[r²SCAN] Nb2FeAl3 [P6_3/mmc]: density = 5.92 g/cm³, energy above competing phases = -31 meV/atom, cohesive energy = 5.12 eV/atom, states at Fermi level = 0.34 per eV per atom
[r2SCAN+rVV10] Pt21As8 [Fm-3m]: density = 16.78 g/cm³, energy above competing phases = 254 meV/atom, cohesive energy = 5.27 eV/atom, states at Fermi level = 0.68 per eV per atom
[r²SCAN] AgZr6P3S6 [P-31m]: density = 4.61 g/cm³, energy above competing phases = 47 meV/atom, cohesive energy = 5.60 eV/atom, states at Fermi level = 0.38 per eV per atom
[r2SCAN+rVV10] SrCaBe(SO4)F4 [I-4m2]: density = 3.32 g/cm³, energy above competing phases = 34 meV/atom, cohesive energy = 5.35 eV/atom